Simulation summary

Compound & Symmetry & Method & ρ [g/cc] & ΔE vs. competing phases [meV/atom] & Cohesive energy per atom [eV/atom] & Density of states at the Fermi energy [per eV per atom] \\
\hline
Ta$_3$Ir$_4$Al & #123 & r²SCAN & 18.25 & 6 & 7.77 & 0.57 \\